## Nb8Fe (space group Fmmm), (0 0 1) surface plane, 13.6 Å film
r2SCAN meta-GGA results
average DOS within approximately ±0.2 eV of the Fermi level: 1.070 states/eV per atom

## W2PtAl3 (space group R-3m)
MACE-MPA-0 (machine-learned potential) results
Voigt–Reuss–Hill shear modulus: 62.63 GPa
VRH Young's modulus: 174.6 GPa
stiffness matrix element C11: 346.3 GPa
stiffness matrix element C12: 259.3 GPa
stiffness matrix element C13: 216.3 GPa
stiffness matrix element C33: 400.4 GPa